First-principles data

## Ir adatom on Ti(0001), adsorption only, no surface reaction
RPBE results
remark: the same calculation in r2SCAN+rVV10 missed its lab check; the slab's magnetism may be an artefact
adatom binding energy E$_{b}$, free-atom reference (positive = bound): 7.67 eV

## a single Mg adatom on monolayer WSe2, unreacted with the surface
PBEsol results
remark: the same calculation in r2SCAN+rVV10 missed its lab check
adatom binding energy E$_{b}$, free-atom reference (positive = bound): 0.30 eV

## Au monomer on monolayer MoS$_{2}$, adsorption only, no surface reaction
r²SCAN+rVV10 results
remark: this method missed its lab check
adatom binding energy E$_{b}$, free-atom reference (positive = bound): 1.04 eV

## Ir adatom on Ta(110), adsorption only, no surface reaction
RPBE results
remark: the same calculation in r2SCAN+rVV10 missed its lab check
adatom binding energy E$_{b}$, free-atom reference (positive = bound): 7.61 eV

## single W adatom on hydroxylated α-Al2O3(0001), with 15.3 bridging OH per nm², adsorption only, no surface reaction
HSE06+D3(BJ)//r²SCAN+rVV10 results
remark: the same calculation in r2SCAN+rVV10 missed its lab check
adatom binding energy E$_{b}$, free-atom reference (positive = bound): 1.10 eV

## single Sn adatom on α-cristobalite SiO2(101) with 4.9 F per nm², adsorption only, no surface reaction
HSE06+D3(BJ)//r²SCAN+rVV10 results
remark: the same calculation in r2SCAN+rVV10 missed its lab check
adatom binding energy E$_{b}$, free-atom reference (positive = bound): 0.36 eV

## individual Au adatom on a bare (100)-oriented cubic TaN substrate with structural distortion, adsorption only, no surface reaction
PBEsol results
remark: the same calculation in r2SCAN+rVV10 missed its lab check; a soft, vacancy-free slab, unlike the real crystal
adatom binding energy E$_{b}$, free-atom reference (positive = bound): 3.07 eV

## isolated W adatom on a 1T-PtSe$_{2}$ monolayer, with any surface reaction taken into account
rev-vdW-DF2 results
remark: the same calculation in r2SCAN+rVV10 missed its lab check; includes a reaction with the surface
adatom binding energy E$_{b}$, free-atom reference (positive = bound): 7.06 eV

## single Cu adatom on H-terminated Si(111) (one H per surface Si atom), adsorption only, no surface reaction
HSE06+D3(BJ)//r²SCAN+rVV10 results
remark: the same calculation in r2SCAN+rVV10 missed its lab check; an atom lies within the surface
adatom binding energy E$_{b}$, free-atom reference (positive = bound): 1.71 eV

## single Sn adatom on clean AlN(10$\bar{1}$0), adsorption only, no surface reaction
PBEsol results
remark: the same calculation in r2SCAN+rVV10 missed its lab check; the program warned about an electronic state
adatom binding energy E$_{b}$, free-atom reference (positive = bound): 3.00 eV

## single Au adatom on TiN(111) with 1 ML of O occupying the sites of the next N layer, adsorption only, no surface reaction
PBEsol results
remark: the same calculation in r2SCAN+rVV10 missed its lab check; rests on an intact structure that is metastable against reacting with the surface; an idealized termination
adatom binding energy E$_{b}$, free-atom reference (positive = bound): 0.54 eV

## Ti adatom on Al(111), adsorption only, no surface reaction
PBEsol results
remark: the same calculation in r2SCAN+rVV10 missed its lab check
adatom binding energy E$_{b}$, free-atom reference (positive = bound): 3.71 eV